Simulation summary

Within PBE, Cu3TaSe3S (R3m) is found to have a mean clamped-ion dielectric constant of 6.646 and an orientationally averaged refractive index in the long-wavelength limit of 2.578.